First-principles data

Ag in Fm-3m, free-standing 1.19 nm thick (111) film, 5 atomic layers, with 6.9 H atoms/nm² adsorbed in an ordered layer on the top face
functional: r2SCAN
remark: not checked against measurements; the adsorbed layer is unstable against desorbing as molecules
E_ads per H atom (vs. ½ H2, negative = exothermic, ZPE excluded): 0.13 eV